Ge diffusion along the Σ11 (113)[1-10] symmetric tilt grain boundary in fcc Cu; GGA-PBEsol (remark: the same calculation in r2SCAN missed its lab check); migration barrier of the pair of substitutional Ge and a vacancy on Cu sites (along [1-10]) 0.43 eV; migration barrier of the pair of substitutional Ge and a vacancy on Cu sites (along [33-2]) 0.90 eV